HSE06 + SOC predicts that hole-type charge carriers in gamma-WO₃ has a Seebeck coefficient at 600 K (doping 1e+18 per cm³) of 815 μV/K, a Seebeck coefficient at 600 K (doping 1e+19 per cm³) of 617 μV/K, a Seebeck coefficient at 600 K (doping 1e+20 per cm³) of 419 μV/K and a Seebeck coefficient at 600 K (doping 1e+21 per cm³) of 227 μV/K.
r2SCAN + SOC predicts that hole-type charge carriers in alpha-Sn₂P₂O₇ has a highest power factor over relaxation time (300 K) of 14 ×10¹⁰ W/(m K² s), a highest power factor over relaxation time (600 K) of 27 ×10¹⁰ W/(m K² s) and a highest power factor over relaxation time (900 K) of 32 ×10¹⁰ W/(m K² s).